DFT results

Sn3Se4Te2 in P-3m1 (on the lattice of Pt3Se4Te2) was studied in PBEsol+SOC, where its density of states within about 0.2 eV of the Fermi level equals 0.328 states/eV per atom.

KGaSnS4 in I-4 was studied in r2SCAN+D3(BJ) (remark: without LO-TO splitting), where its highest zone-center phonon frequency equals 375 cm-1.

Within HISS, GdSc4 in I4/mmm (remark: doubtful) is found to have a volume of 27.4 Å³/atom.

In experiments on AlN (phase not stated) at ambient pressure, the band gap is 6.2 eV (extrapolated to 0 K, Varshni fit). AlN in R3m (at 2.5 GPa) was studied in r2SCAN0, where its calculated band gap equals 6.29 eV.